First-principles data

formula, space group, system, method, remark, result
rhombohedral NaLaO2 (sodium lanthanum oxide), R3m, -, GGA-PBEsol, -, energy of formation -2.62 eV/atom
trigonal Hf2TaSe3Te3, P3m1, -1.5% biaxial strain in the (0001) plane, rVV10, -, volume 26.7 Å³/atom
cubic LuNi4In, F-43m, -, HSE, -, calculated band gap 0.00 eV
orthorhombic TaPt, Pmma, -1% uniaxial strain along [001], EAM (force field), doubtful: it relaxed to a cell whose proportions differ from the given one's by over 8%, volume 16.6 Å³/atom
trigonal MgLaPt2P2, P-3m1, -, GGA-PBEsol, -, lowest optical phonon at the zone centre (negative if imaginary) 61.31 cm⁻¹
monoclinic Nb3C2, C2/m, -, r²SCAN, -, phonon-limited resistivity at 300 K 39.5 μΩ cm
tetragonal Ta7Pt, I4/mmm, -, r²SCAN, -, lattice constant a 4.615 Å; lattice constant c 13.15 Å; density 17.34 g/cm³; mean distance to the nearest neighbour 2.809 Å; shortest distance from Pt to its first shell of neighbours 2.835 Å; longest distance from Pt to its first shell of neighbours 2.835 Å
monoclinic PoTeSe4, P2/m, +1.8% shear strain between [100] and [010], DFT-LDA, -, lowest optical phonon at the zone centre (negative if imaginary) 20.04 cm⁻¹
hexagonal ScAgO2, P6_3/mmc, "+1% biaxial strain in the (0001) plane, other dimensions held", GGA-PBEsol, -, mean distance to the nearest neighbour 2.077 Å; shortest distance from O to its first shell of neighbours 2.063 Å; longest distance from O to its first shell of neighbours 2.117 Å
tetragonal Ca2AuSb, I4/mmm, -, r²SCAN+D3(BJ)-ATM, -, volume 25.8 Å³/atom
orthorhombic WMo3, Cmmm, -, GGA-PBEsol, -, "density of states within about 0.2 eV of the Fermi level 0.596 states/eV per atom; mean Fermi velocity 7.155 10⁵ m/s; Drude plasma energy (mean over directions) 8.263 eV; resistivity times mean free path, ρλ (mean over directions) 6.517 10⁻¹⁶ Ω m²"
SnSi5, Cmc21, -, DFT-LDA, -, transverse speed of sound in a polycrystal 3.503 km/s; elastic Debye temperature 407.7 K
Y6InAgZn4, I4/mmm, -, PET-MAD-S 1.6 (machine-learned potential), -, shear modulus (Hill average) 31.47 GPa; Young's modulus (Hill average) 81.00 GPa; highest zone-centre vibration of the computed cell 171.3 cm⁻¹; energy of mixing from Y3AgZn2 and Y3InZn2 in the P4/mmm structure -3.368 meV/atom; Poisson's ratio (Hill average) 0.287; longitudinal speed of sound in a polycrystal 4.194 km/s
trigonal CdZn3SSe3, P3m1, -, DSH, -, calculated smallest direct gap 2.383 eV
SiBiS3, P-31m, -, r²SCAN+D3(BJ), -, energy of formation -0.62 eV/atom
monoclinic VMoSiGe3, Cm, -, r²SCAN, -, density 7.602 g/cm³; mean distance to the nearest neighbour 2.617 Å; lattice constant a 8.725 Å; lattice constant b 3.259 Å; lattice constant c 6.508 Å; β of the conventional cell 112.0 °